Simulation summary

vdW-DF-cx run on LiBC [P63/mmc, No. 194] (remark: doubtful: it includes the strain energy of another functional's geometry) finished: heat of formation = -0.40 eV per atom
r2SCAN meta-GGA run on Pd6AlSn2 [P-62m], (10-10) surface, 12.1 Å film (remark: doubtful) finished: work function φ = 4.64 eV
r2SCAN+D3(BJ)-ATM run on GaCuMg2S4 [I-42m, No. 121], selenium-on-sulfur substitution, 1/16 substitution finished: calculated widest gap in the density of states around E_F = 2.011 eV, calculated electronic gap between occupied and empty levels = 2.011 eV
DFT (PBEsol) run on Li2ReBr6 [P-31m] (remark: not the ground state) finished: maximum site-projected spin moment = 2.531 μB
r2SCAN meta-GGA run on Pt4SrBa8 [P-1, No. 2], neutral vacant barium site (site 1 of 4), 26-atom simulation cell, with respect to the elemental phases finished: energy of formation = 2.50 eV
HSE06 hybrid DFT run on Sn2CuAg8 [C2/m, No. 12] finished: calculated band gap = 0.00 eV
HSE06 hybrid DFT run on In3Ga3PSb5 [Cm], Hg substituting for In (next to 1 P and 3 Sb), 1 in 9 finished: calculated widest gap in the density of states around E_F = 0.206 eV, calculated electronic gap between occupied and empty levels = 0.000 eV
r2SCAN+SOC run on In6PtSr2(0001) surface [P-3m1, No. 164], 12.6 Å slab (remark: doubtful: it includes the strain energy of another functional's geometry) finished: surface energy σ = 0.77 J/m²